DFT results

When GeSSe (C2/m) is calculated with SCAN+rVV10 (remark: doubtful: it includes the strain energy of another functional's geometry), the formation enthalpy is -0.3 eV per atom.